Co4PtNi15 intermetallic [P4/mmm]; r²SCAN; electronic density of states near the Fermi level (within about 0.4 eV) 1.083 states/eV per atom; spin polarization around the Fermi energy -72.71 %; largest local spin magnetic moment μ_spin 2.052 μ_B
Ag5Cu4 [C2/m], Mg substituting for Ag (site 2 of 3), 1 in 20; r²SCAN; electronic density of states near the Fermi level (within about 0.4 eV) 0.284 states/eV per atom
Pd1 Pt1 Se3 Te1 [Pc]; r2SCAN-L; electronic density of states near the Fermi level (within about 0.4 eV) 0.303 states/eV per atom
Ge7 Si6 Sn3 [Cm]; r²SCAN; electronic density of states near the Fermi level (within about 0.4 eV) 0.046 states/eV per atom
barium nickel tin antimonide BaNi2SnSb [P4/nmm], neutral V_Sb defect, 30-atom simulation cell; HSE06; electronic density of states near the Fermi level (within about 0.4 eV) 0.406 states/eV per atom
titanium palladium germanide TiPdGe [P-62m]; GGA-PBEsol; electronic density of states near the Fermi level (within about 0.4 eV) 0.638 states/eV per atom
MoIr2Co intermetallic [Amm2], Pt_Ir defect (site 2 of 3), 1 out of 16; r²SCAN; electronic density of states near the Fermi level (within about 0.4 eV) 0.592 states/eV per atom; spin polarization around the Fermi energy 12.64 %; net spin magnetic moment per cell 10.86 μ_B; largest local spin magnetic moment μ_spin 1.617 μ_B
Co13Ni3 intermetallic [Amm2], neutral V_Co defect (site 4 of 7), 32-atom simulation cell; GGA-PBEsol; electronic density of states near the Fermi level (within about 0.4 eV) 0.996 states/eV per atom; spin polarization around the Fermi energy -58.14 %; net spin magnetic moment per cell 44.65 μ_B; largest local spin magnetic moment μ_spin 1.721 μ_B